HSE06 hybrid DFT predicts that interstitial ruthenium in alpha-aluminium oxide (charge +1, spin 1/2, about Ci symmetry, nucleus: Al with 6 O at 1.84 to 2.05 Å, 2.84 Å from the atom with the most spin, mean of 2 alike) (remark: the isotropic part lacks core polarization) has an isotropic ²⁷Al hyperfine coupling a of -3.16 MHz and an axial ²⁷Al hyperfine coupling b (A∥ = a + 2b) of 0.70 MHz. HSE06 hybrid DFT gives a hafnium atom occupying an aluminum lattice site in aluminum nitride (charge 0, spin 1/2, about Cs symmetry, nucleus: Al with 4 N at 1.87 to 1.90 Å, 5.33 Å from the atom with the most spin, mean of 2 alike) (remark: the isotropic part lacks core polarization) an isotropic ²⁷Al hyperfine coupling a of 24.3 MHz and an axial ²⁷Al hyperfine coupling b (A∥ = a + 2b) of 1.19 MHz.